Simulation summary

compound & case & theory & remark & result \\
\hline
amorphous phase of In-Ga-Zn-O with 1:3:2 cation stoichiometry & O atom (bonded to 2 Ga and 2 Zn; 3.11 Å from the defect) at an O vacancy (charge 0; the missing O was bonded to 2 Ga and 1 Zn; nearest metals Ga at 1.5 Å, Ga at 1.6 Å, Zn at 1.9 Å, Ga at 3.5 Å and Zn at 3.5 Å) & LAK on r2SCAN geometries & such values missed their lab check; a learned potential made the glass & ¹⁷O C_Q 2.91 MHz \\
amorphous Si44O66 cell representing SiOₓ at x = 1.5 & reaction Si-O + NH3 → Si-NH2 + H-O of one molecule with one Si-O bond, single site chosen for a low-energy product: bond length 1.63 Å, Si under attack with 4 O neighbors, departing O with 2 Si neighbors and a bond angle of 153° & transition-state theory on r2SCAN+rVV10 & not checked against measurements; the glass is a bond-switching model; may be several orders of magnitude too high; no tunnelling or back reaction & log10 rate coefficient (s⁻¹, molecule already at the bond, 25 °C) -7.6; log₁₀ of the pseudo-first-order rate constant per bond in s⁻¹, in equilibrium with gas at 1 bar and 25 °C -9.6 \\
hydroxylated (101) face of α-cristobalite SiO2 with 4.9 OH nm⁻² present as single silanols & band of the O-H stretch of OH bonded to Si (one mode per cell) at the reacting site before the step Y-O-H* + HfCl4 → Y-O-HfCl3* + HCl (earlier: YCp3 binds at O-H and loses Cp as CpH, then H2O replaces the grafted group's Cp with OH, releasing CpH (twice)), A_cell = 1.6 nm² & rev-vdW-DF2 & one OH had gained or lost an atom beforehand, which the equation doesn't show & mean bond distance of the stretching bonds 0.975 angstrom \\
diffusion of the W vacancy along the (112)[1-10] symmetric tilt grain boundary in C11b WSi2 & - & PBEsol & not checked against measurements & E_seg relative to the same defect in bulk WSi2 (negative = bound) -0.88 eV \\